We ran DD-RSH-CAM with spin-orbit coupling on ZnBeGe2N4 (space group I-4) and found that its computed excess of the least direct gap over the band gap by DD-RSH-CAM is 0.00 eV.
When tetragonal Y2SnTe (space group I41/amd, No. 141) is calculated with r²SCAN+rVV10, the elongation of the equilibrium shape is 1.01, the flatness of the equilibrium shape is 1, the share of the equilibrium shape on its main form of face is 52 %, the mean surface energy of the equilibrium shape is 0.768 J/m², the formation energy of a 5 nm particle is -1.098 eV per atom and the sphericity of the equilibrium shape is 0.84.